Computed values

- a free-standing (010) film of 6 cation layers cut from monoclinic (P21/c) Hf0.5Zr0.5O2, Hf and Zr in alternate planes, bare: r²SCAN+rVV10 (remark: not checked against measurements) mean Bader charge of the cations in cation layer 1, counted inward from the surface and averaged over the two faces 2.62 e, mean Bader charge of the cations in cation layer 2, counted inward from the surface and averaged over the two faces 2.65 e, mean Bader charge of the cations in cation layer 3, counted inward from the surface and averaged over the two faces 2.66 e
- t-ZrO2 (110) slab in vacuum (P42/nmc, 2 cation layers), indices referred to a 3.6 × 3.6 × 5.2 Å cell, in-plane lattice parameters optimized, as-cut areas used, clean surfaces, symmetry-constrained: r²SCAN+rVV10 (remark: not checked against measurements; the film left that phase as it relaxed, and what it became depends on the search) mean Bader charge of the cations in cation layer 1, counted inward from the surface and averaged over the two faces 2.60 e
- freestanding (001) film of orthorhombic TiO2 (brookite, space group Pbca) with a thickness of 6 cation layers, indexing cell 9.2 Å × 5.4 Å × 5.1 Å, H2O uptake of 1 per 50 Å² per side: r²SCAN+rVV10 (remark: not checked against measurements) mean Bader charge of the cations in cation layer 1, counted inward from the surface and averaged over the two faces 2.30 e, mean Bader charge of the cations in cation layer 2, counted inward from the surface and averaged over the two faces 2.34 e, mean Bader charge of the cations in cation layer 3, counted inward from the surface and averaged over the two faces 2.35 e
- slab model of the monoclinic HfO2 (-111) surface (P21/c, free-standing, 6 cation layers), unpassivated: r²SCAN+rVV10 (remark: not checked against measurements) mean Bader charge of the cations in cation layer 1, counted inward from the surface and averaged over the two faces 2.62 e, mean Bader charge of the cations in cation layer 2, counted inward from the surface and averaged over the two faces 2.66 e, mean Bader charge of the cations in cation layer 3, counted inward from the surface and averaged over the two faces 2.66 e
- substrate-free (001) film of beta-Ga2O3 (C2/m) made up of 6 cationic layers, pristine surface, indexed using lattice parameters 12.2, 3.0 and 5.8 Å: r²SCAN+rVV10 (remark: not checked against measurements) mean Bader charge of the cations in cation layer 1, counted inward from the surface and averaged over the two faces 1.89 e, mean Bader charge of the cations in cation layer 2, counted inward from the surface and averaged over the two faces 1.95 e, mean Bader charge of the cations in cation layer 3, counted inward from the surface and averaged over the two faces 1.95 e
- 8-cation-layer α-Al2O3(0001) slab (corundum, R-3c) in vacuum, both surfaces with 1 × (2 F in place of one O) per 20 Å² cell each, indexed to a 4.8 Å × 4.8 Å × 13.0 Å cell: r²SCAN+rVV10 (remark: not checked against measurements) mean Bader charge of the cations in cation layer 1, counted inward from the surface and averaged over the two faces 2.51 e, mean Bader charge of the cations in cation layer 2, counted inward from the surface and averaged over the two faces 2.52 e, mean Bader charge of the cations in cation layer 3, counted inward from the surface and averaged over the two faces 2.52 e, mean Bader charge of the cations in cation layer 4, counted inward from the surface and averaged over the two faces 2.52 e
- freestanding rutile-type GeO2 (P42/mnm) nanosheet with (101) faces and a thickness of 7 cation layers, unpassivated: r²SCAN+rVV10 (remark: not checked against measurements) mean Bader charge of the cations in cation layer 1, counted inward from the surface and averaged over the two faces 2.45 e, mean Bader charge of the cations in cation layer 2, counted inward from the surface and averaged over the two faces 2.59 e, mean Bader charge of the cations in cation layer 3, counted inward from the surface and averaged over the two faces 2.59 e, mean Bader charge of the cations in cation layer 4, counted inward from the surface and averaged over the two faces 2.59 e